cubic Co1 Cs2 F6 Rb1 (Fm-3m) (no spin) was studied in r²SCAN+U, where its mean atomic volume equals 18.5 A^3/atom.